| Formula | Space group | Case | Method | Energy of formation [eV] |
|---|---|---|---|---|
| CdMgO$_{3}$Zn | Cm, monoclinic | point defect V$_{\mathrm{Cd}}^{0}$ (site 1 of 2), pure-element reservoirs, 36-atom supercell | DFT-PBE | 4.33 |